{"formula": "D022 NbPd₃", "case": "-3% isotropic strain within the (110) plane", "xc": "PBEsol+DMFT", "maximum long-time d-shell magnetic moment in the paramagnetic phase [μB]": 0.151, "max. d-shell μ_inst [μB]": 1.764, "m*/m_band": 1.139}
{"formula": "ZrTi2Si2", "sg": "P4/mbm", "case": "-3% uniaxial strain along [001]", "xc": "PBEsol+DMFT", "maximum long-time d-shell magnetic moment in the paramagnetic phase [μB]": 0.113, "max. d-shell μ_inst [μB]": 1.636, "m*/m_band": 1.104}